Calculated properties

| formula | symmetry | system | method | remark | result |
|---|---|---|---|---|---|
| BaAg2InSe4 | I-42m, No. 121 | point defect V_{In}⁰, 32-atom cell, from the pure elements | optB88-vdW | doubtful: it includes the strain energy of another functional's geometry | formation enthalpy 3.5 eV |
| Ga5AlSb6 | Pmm2, No. 25 | point defect Sn_{Ga} (site 2 of 3), 1 in 10 | DFT-r2SCAN | doubtful | substitution energy E_sub 1.0 eV |